Calculated properties

1. bare W(110) versus amorphous Si3N4 with 4.3 NH2 and 4.3 NH per nm², initial uptake of HfCl4 after the inhibitor bis(dimethylamino)dimethylsilane (100 Pa; a full layer wherever it stays), precursor at 10 Pa: transition-state theory on r²SCAN+rVV10 (no better than guessing on published processes) (remark: this method missed its lab check on sticking probabilities; first steps on ideal surfaces, not a film's selectivity; one patch of a glass that a learned potential made; the limits are for a further step that takes 1 s or no time; the slab has a lower form; this approach missed its lab check on selectivity; uptake on Si3N4 may be too high; uptake on W(110) is rough) lower limit of the common logarithm of the W(110)-to-Si₃N₄ uptake-rate ratio at 250 °C -6.2, lower limit of the common logarithm of the W(110)-to-Si₃N₄ uptake-rate ratio at 350 °C -8.1, upper estimate of log10 of the uptake rate on W(110) relative to Si₃N₄ at 250 °C -3.0, upper estimate of log10 of the uptake rate on W(110) relative to Si₃N₄ at 350 °C -3.2